Compound, System, Method, Remark, a_iso(²⁷Al) [MHz], ²⁷Al dipolar hyperfine coupling b (A_∥ = a_iso + 2b) [MHz]
wurtzite AlN, "H_i–Hf_Al complex, charge -1, spin 1/2, about C1 symmetry, nucleus: Al with 4 N at 1.87 to 1.92 Å, 2.97 Å from the atom with the most spin", PBEsol on HSE06 geometries, the isotropic part lacks core polarization, 23.8, 6.91
alpha-Al2O3, "Ga_Al–C_Al complex, charge 0, spin 1/2, about C1 symmetry, nucleus: Al with 6 O at 1.75 to 2.17 Å, 3.15 Å from the atom with the most spin, mean of 2 alike", PBEsol on HSE06 geometries, this charge is never the stable one; the isotropic part lacks core polarization, 20.0, 1.54